formula & space group & case & method & result \\
\hline
Ir2InB2 & I4/mmm & (101) facet & DFT (r2SCAN) & E_surf 1.47 J/m² \\
ThB4 & P4/mbm & (211) facet & DFT (r2SCAN) & E_surf 2.01 J/m² \\
BaSeF & Cmce & - & DFT (r2SCAN) & ΔH_f -2.89 eV per atom \\
IrV3O9 & C2/c & - & hybrid DFT (HSE06) & computed energy band gap 1.66 eV \\